Simulation summary

| Formula | Symmetry | Case | Method | Remark | Result |
|---|---|---|---|---|---|
| dissociation of adsorbed Si2Cl6 into 2 SiCl3* on Si-terminated Mo3Si(110) precovered with 3.0 N(CH3)2 nm⁻² | - | surface cell area 1.35 nm² | harmonic transition-state theory on optB88-vdW//rev-vdW-DF2 | the same calculation in rev-vdW-DF2 missed its lab check on clean surfaces' barriers; the layer rearranges into a higher form than its reference, and a lower one may exist; no saddle was found on the path; may be too fast, as any rise to the separated fragments isn't counted | log10 of the rate constant of the forward reaction in s⁻¹ at 200 °C 1.6; log10 of the rate constant of the forward reaction in s⁻¹ at 300 °C 3.6; log10 of the rate constant of the forward reaction in s⁻¹ at 400 °C 4.9; decadic logarithm of the reactive sticking coefficient at 300 °C in the absence of blocking by the layer -8.1 |
| amorphous Ga-Zn-O with Ga:Zn = 1:1 | - | O atom (bonded to 1 Ga and 3 Zn at 1.89 to 2.08 Å), pristine, quenched model 4 | HSE06 on r²SCAN geometries | such values missed their lab check; a learned potential made the glass | ¹⁷O quadrupole coupling C_Q (eQV_zz/h) -2.91 MHz |
| gas-phase dissociative electron attachment e⁻ + NbEtF4 → NbEtF3 + F⁻ | - | - | CCSD(T)//ωB97X-D3(BJ) | not checked against measurements | thermochemical threshold at 0 K 2.07 eV |
| bare Si(100), with buckled dimers (p(2×2)) | - | one impact of a neutral 25 eV C atom, incident along the normal, aimed at a point 0.1 Å from the highest Si atom, on a line that passes 0.10 Å from Si at the top and 1.82 Å from Si 1.4 Å below the top, slab at 0 K | DFT (r2SCAN) | not checked against measurements; not converged with the k-mesh; one trajectory, not a mean | E_final − E_initial (relaxed slab + outgoing species at rest vs. untouched slab + free projectile) 4.84 eV |
| one Cl atom replacing one O atom in a-In2O3 | - | O site with original O–In bond lengths of 2.10, 2.18, 2.21 and 2.22 Å, E_F at the CBM, referenced to ½Cl2 and ½O2 | DD-PBE0 | a learned potential made the glass; not checked against measurements; one site in one model; includes a lasting rearrangement of the glass | formation energy at charge +1 1.11 eV |
| amorphous In-Ga-O with In:Ga = 1:1 | - | In atom (with a share of the trapped electrons; neighbours O at 2.06, 2.15 and 2.15 Å; nearest metal Ga at 2.57 Å; 1.32 Å from the defect) at an O vacancy (charge 0; the missing O was bonded to 1 In and 2 Ga; nearest metals In at 1.3 Å, Ga at 1.6 Å, In at 3.5 Å, Ga at 3.5 Å and Ga at 3.5 Å) | HSE06 on r²SCAN geometries | such values missed their lab check, which had only other elements; a learned potential made the glass; includes a lasting rearrangement of the glass | QCC C_Q for In-115 -339 MHz; electric field gradient asymmetry parameter 0.77 |
| O2 on β-Si3N4(0001) terminated by 6.0 Si-H plus 6.0 NH per nm² | - | undissociated, 0.67 molecules/nm² | r²SCAN+rVV10 | not checked against measurements; at best metastable, as a reacted form is lower in r2SCAN+rVV10; a bond of the surface opens | ΔE_ads (negative means binding) -1.84 eV |
| amorphous 2:1:3 indium-gallium-zinc oxide | - | Zn atom (bonded to 4 O; 2.31 Å from the defect) at interstitial H (charge -1; as a hydroxyl; nearest metals Zn at 2.3 Å, Zn at 2.3 Å, Zn at 2.5 Å, Zn at 2.6 Å and Zn at 2.8 Å) | DFT (r2SCAN) | not checked against measurements; a learned potential made the glass; metals trap two of the electrons, and in HSE06 such forms are almost never as stable as charge +1; includes a lasting rearrangement of the glass; without the cell's charged background, about 0.2 eV higher per unit of positive charge; with the core hole its sign may differ | Zn 1s XPS binding energy shift (initial-state approximation) referenced to the mean of all Zn sites in the defect-free film -0.10 eV; initial-state chemical shift of the Zn 1s XPS binding energy from the same atom's defect-free value -0.27 eV |
| alpha-cristobalite SiO2 (101) surface carrying 4.9 × 10¹⁴ single silanols/cm² | - | band of the O-H stretch of OH bonded to Si (one mode per cell) at the reacting site before the step Y-O-H* + HfCl4 → Y-O-HfCl3* + HCl (earlier: YCp3 binds at O-H and loses Cp as CpH, then H2O replaces the grafted group's Cp with OH, releasing CpH (twice)), cell area 1.6 nm² | rev-vdW-DF2 | not checked against measurements; one OH had gained or lost an atom beforehand, which the equation doesn't show | absolute IR intensity A per cell (E-field perpendicular to the surface) 5.0 km/mol |
| one H atom captured in an O vacancy in a-InSiZnO_x (In:Si:Zn = 3:1:2) | - | avg. over sites | DD-PBE0 + transition-state theory with r²SCAN prefactors | a learned potential made the glass; not checked against measurements | log10 hopping rate [s⁻¹], easiest (lowest-E_a) H hop among metals, charge +1, 100 °C -6.1; log10 hopping rate [s⁻¹], easiest (lowest-E_a) H hop among metals, charge +1, 250 °C -0.7; log10 hopping rate [s⁻¹], easiest (lowest-E_a) H hop among metals, charge +1, 400 °C 2.3 |
| β-Ga2O3 | C2/m | Ti on Ga's site next to a vacancy of O, on the Ga site with 6 O neighbours at a mean 2.00 Å and the O site with 3 Ga neighbours at a mean 1.87 Å, net spin 1 μB at charge +2 and 0 μB at charge +1, in a metastable form at charge +2 | HISS | one charge is never the lowest (negative U); the pair isn't bound at some charges; the host also self-traps holes; such values missed their lab check | photoluminescence linewidth at 0 K for recombination of a valence-band hole with the defect in charge state +1 0.54 eV |
| ferroelectric orthorhombic HfO2 | - | P at an interstitial site | hybrid DFT (HSE06) | a lower state may be missing; the guest may have taken a host atom's site; the host's gap may be too narrow; this method missed its lab check | (-1/-3) thermodynamic transition level above the valence band edge 4.15 eV; (-1/-3) thermodynamic transition level below the conduction band edge 1.94 eV |
| cleavage of the Si–O bond in Si(CH3)(OH)2-OSiH3, a molecular model of low-k organosilicate glass, by the F⁻ ion in water | - | with 2 extra explicit water molecules and 1 M etchant, via an associative route | r²SCAN-D4/SMD//B3LYP-D4 | this method missed its lab check; the change with temperature is unreliable | per-bond log10 TST rate (rate in s⁻¹) for 1 M etchant at T = 80 °C 5.2 |
| WC | P-6m2 | interstitial Ta (Ta_i) diffusion | RPBE on r²SCAN geometries | not checked against measurements; a lower path may be missing | E_m (3D) 3.67 eV; dissolution energy of Ta at the rate-limiting saddle point (reference: bulk tantalum) 14.61 eV; migration barrier for purely interstitial diffusion, without occupying a host lattice site 2.92 eV |
| HCOOH* → HCOO* + H* on Ru(0001) precovered with 11.8 F/nm² | - | surface cell area 1.02 nm² | r²SCAN+rVV10//rev-vdW-DF2 | the same calculation in rev-vdW-DF2 missed its lab check on clean surfaces' barriers | transition-state energy relative to the adsorbed reactant 1.72 eV; reverse reaction barrier with respect to separately adsorbed products 0.77 eV; transition-state level on the energy profile, with the gas-phase reactant as zero 0.24 eV; transition-state energy relative to that on the clean surface, both referenced to the gas phase 0.94 eV |
| 4H-SiC | - | C on the Si site complexed with a Mg substitutional on Si, 4H polytype, charge +1, Cs symmetry, local vibrational mode: the 2nd highest of 4 | DFT (r2SCAN) | the ground state's spin is unsure; may lie within the host's longitudinal optical band | proportion of the vibrational mode's kinetic energy localised on the carbon of the defect 0.47; modal kinetic energy fraction (one C at 1.43 Å from the defect C) 0.14; fractional contribution to the mode's kinetic energy from one C neighbor 1.56 Å from the defect C (top contributor of 2 such neighbors) 0.11; mode localisation by kinetic energy fraction on the more weakly participating of 2 C neighbours 1.56 Å from the defect's C 0.10; tilt of the defect C atom's oscillation direction away from the c-axis 90 degrees |